MoReS₄ (C2/m), -1% uniaxial strain along [001]; PBE+D3(BJ); mean atomic volume: 17 Å³/atom